Computed values

At the r2SCAN level, tetragonal ThCoBN (P4/nmm) shows a n(Th 6d) per atom summed over filled states of 2.2, a thorium 6d band centre (filled states only, Fermi level at zero) of -3.72 eV, a n(Th 5f) per atom summed over filled states of 0.6, a thorium 5f band centre (filled states only, Fermi level at zero) of -2.85 eV, a n(Co 3d) per atom summed over filled states of 7.8 and a cobalt 3d band centre (filled states only, Fermi level at zero) of -2.13 eV. According to r2SCAN, monoclinic KAcTe2O8 (C2/m) has a ΔE_f of -1.84 eV atom⁻¹. According to r2SCAN, orthorhombic Ag5In3 (Cmmm) has a D(E_F) of 0.30 per eV per atom. At the r2SCAN level, Ta4AlC2 (Cmcm) shows an ε_1 at 633 nm of 4.8 and an optical dielectric constant (imaginary part, 633 nm) of 23. At the r2SCAN level, orthorhombic MnCuP (Pnma) shows a Cu–P nearest-neighbor distance of 2.33 angstrom and a Mn–P nearest-neighbor distance of 2.44 angstrom. At the r2SCAN level, hexagonal MgHfIn (P63/mmc) shows an elastic shear modulus of 61.7 GPa, a modulus of elasticity in tension of 150 GPa, a Poisson's ratio ν of 0.21, a density of 8.35 g/cm³, a bulk modulus under hydrostatic loading of 86.6 GPa and a universal anisotropy of 0.09. At the r2SCAN level, cubic CrMnFeAs (F-43m) shows an average net Bader charge per Cr atom of 0.55 e, an average net Bader charge per Mn atom of 0.34 e, an average net Bader charge per Fe atom of -0.03 e and an average net Bader charge per As atom of -0.87 e. At the r2SCAN level, fluorite-type CoSi2 shows a 400–700 nm absorption cross section per volume of a sphere in water in the small-particle limit of 16 μm²/μm³ and a 700–1350 nm absorption cross section per volume of a sphere in water in the small-particle limit of 12 μm²/μm³. According to r2SCAN, tetragonal LaNiAs2 (P4/nmm) has a plasma frequency ω_p of 3.82 eV, a root-mean-square Fermi velocity of 3.57 ×10⁵ m/s, a bulk resistivity × electron mean free path of 14.7 ×10⁻¹⁶ Ω m², a lowest free-carrier plasma energy of 1.82 eV, a ħω_p (max) of 4.49 eV and a resistivity–mean free path product along the best axis of 10.9 ×10⁻¹⁶ Ω m². According to r²SCAN+rVV10, the 119Sn Mössbauer spectrum of trigonal CsScSnI6 (P312) has a Sn isomer shift relative to CaSnO3 or SnO2 of 4.00 mm/s, a quadrupole splitting (QS) at the Sn site of 0.00 mm/s, an EFG V_zz (Sn) of 0.039 ×10²¹ V/m² and an asymmetry parameter η of the Sn EFG tensor of 0.00. At the HSE06 level, monoclinic Ba2PrRuO6 (C2/m) (remark: 4f levels left out) shows a computed minimum direct energy gap of 2.49 eV. According to HSE06, rhombohedral Ba3CeVS6 (R-3c) has a computed energy band gap of 1.52 eV. At the r2SCAN level, orthorhombic LaZn5Al7 (Imm2) shows a ρ × λ (worst axis) of 12.6 ×10⁻¹⁶ Ω m². According to HSE06, C8H22MnSi2 (P-1) has a computed energy band gap of 4.67 eV. According to r2SCAN, hexagonal Zr3Ir2Au3 (P-62m) has a DOS at E_F with SOC of 0.50 per eV per atom. According to HSE06, cubic CoMn5S8 (F-43m) has a computed energy band gap of 0.00 eV. At the r²SCAN+rVV10 level, tetragonal YOAt (P4/nmm) shows a m_h (∥ ab) of 0.38 m_0 and an effective mass of holes in the c direction of 4.3 m_0. At the r2SCAN level, Zr2AgAl2 (P4/mbm) shows a 400–700 nm absorption cross section per volume of a sphere in water in the small-particle limit of 15 μm²/μm³ and a 700–1350 nm absorption cross section per volume of a sphere in water in the small-particle limit of 4.5 μm²/μm³. At the r2SCAN level, tetragonal Cu12Zn3Si (P4/mmm) shows a hyperbolic spectral bandwidth Δ(ħω) of 0.00 eV and an interband ε_2 averaged over 800–2500 nm of 25. At the r2SCAN level, tetragonal MgRu2Ga2 (P4/mbm) shows an elastic shear modulus of 80.7 GPa, a modulus of elasticity in tension of 208 GPa, a Poisson's ratio ν of 0.29, a density of 8.27 g/cm³, a bulk modulus under hydrostatic loading of 165 GPa and a universal anisotropy of 0.37. At the r²SCAN+rVV10 shifted to the HSE06 gap level, monoclinic C10H11BrO2 (P21) shows a RI (long-wavelength limit) of 1.74, an ε_inf of 3.03, a refractive index n (λ = 589 nm) of 1.78, a zero-frequency electronic birefringence Δn(0) of 0.249, a Δn(589 nm) of 0.289 and an Abbe coefficient of 28. According to r²SCAN+rVV10, monoclinic Ca5PbTe6 (C2/m) has a centroid of the occupied Te 5p PDOS (E_VBM = 0) of -1.48 eV. At the r2SCAN level, trigonal GdCu2InO4 (P-3m1) shows an EFG V_zz (Gd) of 17.7 ×10²¹ V/m², an asymmetry parameter η of the Gd EFG tensor of 0.00, a magnitude of the Gd quadrupole coupling constant of 544 MHz, a highest nuclear quadrupole resonance frequency of gadolinium of 272 MHz, an EFG V_zz (Cu) of -8.88 ×10²¹ V/m² and an asymmetry parameter η of the Cu EFG tensor of 0.00. At the r2SCAN level, Li2Sr3Zn2P4 (P-3m1) shows a Li–P nearest-neighbor distance of 2.44 angstrom, a Zn–P nearest-neighbor distance of 2.48 angstrom and a Sr–P nearest-neighbor distance of 3.10 angstrom. At the r2SCAN level, rhombohedral NiPd2Pt2 (R-3m) shows a magnetisation μ_0M of 0.38 T and a spin polarisation P(E_F) of -43 %. According to r²SCAN+rVV10 shifted to the HSE06 gap, tetragonal Cs4CrS4 (P42/nmc) has a computed absorption onset energy minus bandgap of 0.11 eV, a photon energy hν at the 10 per micron onset of direct absorption of 2.59 eV, a coefficient of direct absorption for 589 nm light of 0.00 per μm and an ideal solar cell efficiency η (thickness L = 0.5 μm, direct absorption) of 7.3 %. At the r2SCAN level, hexagonal Sn5Bi (P6/mmm) shows a n(Sn 5s) per atom summed over filled states of 1.6, a tin 5s band centre (filled states only, Fermi level at zero) of -6.85 eV, a n(Sn 5p) per atom summed over filled states of 2.4, a tin 5p band centre (filled states only, Fermi level at zero) of -3.10 eV, a n(Bi 6s) per atom summed over filled states of 1.8 and a bismuth 6s band centre (filled states only, Fermi level at zero) of -10.98 eV. According to r2SCAN, tetragonal La2MgRh3Sn4 (P-4m2) has a ΔE_f of -0.74 eV atom⁻¹. According to r2SCAN, tetragonal Zr3NbPd2 (P4/mmm) has a Zr 4d contribution to N(E_F) in states per eV per Zr atom of 0.98, a Nb 4d contribution to N(E_F) in states per eV per Nb atom of 1.20 and a Pd 4d contribution to N(E_F) in states per eV per Pd atom of 0.22. At the r²SCAN+rVV10 level, InRhCl6 (C2) shows an in-plane conduction-band effective mass of 4.6 m_0, an electron DOS mass m_de of 4.8 m_0, a N_c at 300 K of 2.6e+20 cm⁻³, a spacing of the two lowest CBs of 0.11 eV, an effective mass of a hole (m*_h) of 2.6 m_0 and an effective hole mass in the layer plane of 2.8 m_0. At the r2SCAN level, Cu3Si2 (R-3m) shows a hyperbolic spectral bandwidth Δ(ħω) of 0.00 eV and an interband ε_2 averaged over 800–2500 nm of 69. At the r2SCAN level, MgScZrS4 (Imma) shows an unscreened plasma energy of the conduction electrons of 2.76 eV, a lowest principal unscreened plasma frequency of 2.18 eV, a lowest plasmon energy ħω_pl of 1.47 eV, a width of the transparent region above the plasmon frequency of 1.37 eV, a solar absorptance α_s (opaque) of 74 % and a luminous transmittance T_lum for a 10 nm thin film of 91 %.